First-principles data

## AlW3 [Pm-3n, No. 223]
HSE06 results
calculated band gap: 0.00 eV